wurtzite GaN (P63mc), interstitial Pt, charge +1, spin 1/2, about C1 symmetry by DFT-HSE06 => net spin on all the Ga atoms 0.00 electrons, net spin on all the N atoms 0.66 electrons, net spin on all the Pt atoms 0.34 electrons
ZnGaInO$_{4}$ (P2/m, No. 10), $\mathrm{N_{O}}$-$\mathrm{V_{In}}$ complex, Ga and Zn ordered in rows, charge +1, spin 1/2, on the In site with 6 O at a mean 2.19 Å and the O site with 1 Ga and 3 In at a mean 2.15 Å, about C1 symmetry by PBEsol on HSE06 geometries => net spin on all the Ga atoms 0.01 electrons, net spin on all the In atoms 0.03 electrons, net spin on all the N atoms 0.65 electrons, net spin on all the O atoms 0.31 electrons, net spin on all the Zn atoms 0.01 electrons
rutile TiO2 (P42/mnm), Ga on Ti's site next to a vacancy of O, charge +2, spin 1/2, about C1 symmetry by DFT-HSE06 => net spin on all the Ga atoms -0.01 electrons, net spin on all the O atoms 1.05 electrons, net spin on all the Ti atoms -0.04 electrons
β-Ga$_{2}$O$_{3}$, $\mathrm{Mg_{Ga}}$-$\mathrm{Zn_{Ga}}$ complex, charge 0, spin 1, on the Ga site with 4 O at a mean 1.84 Å and the Ga site with 6 O at a mean 2.00 Å, about C1 symmetry by DFT-HSE06 (remark: the ground state is unsure) => net spin on all the Ga atoms -0.04 electrons, net spin on all the Mg atoms 0.00 electrons, net spin on all the O atoms 2.04 electrons, net spin on all the Zn atoms 0.01 electrons
zinc-blende SiGe (F-43m), Ga on Si's site next to a vacancy of Si, an ordered alloy, charge 0, spin 1/2, about C1 symmetry by DD-PBE0 on HSE06 geometries => net spin on all the Ga atoms 0.00 electrons, net spin on all the Ge atoms 0.65 electrons, net spin on all the Si atoms 0.35 electrons
ordered Hf$_{0.5}$Zr$_{0.5}$O$_{2}$ (Pc, No. 7), $\mathrm{Ga_{Hf}}$-$\mathrm{N_{O}}$ complex, polar o-phase, (001) planes stacked Hf/Zr/Hf/Zr, q = +1, spin state S = 1/2, O site with a first shell of 2 Hf + 1 Zr at d$_{avg}$ = 2.11 Å, local symmetry ~C1 by PBEsol on HSE06 geometries => net spin on all the Ga atoms 0.00 electrons, net spin on all the Hf atoms 0.01 electrons, net spin on all the N atoms 0.73 electrons, net spin on all the O atoms 0.26 electrons, net spin on all the Zr atoms 0.01 electrons
low quartz (SiO$_{2}$), $\mathrm{Ga_{Si}}$-$\mathrm{S_{O}}$ complex, q = +2, S = 1/2, approximately C1 symmetry by PBEsol on HSE06 geometries => net spin on all the Ga atoms 0.00 electrons, net spin on all the O atoms 0.33 electrons, net spin on all the S atoms 0.66 electrons, net spin on all the Si atoms 0.01 electrons